First-principles data

CsRb$_2$TeF in #123 by N12-SX => calculated E$_g$ 2.92 eV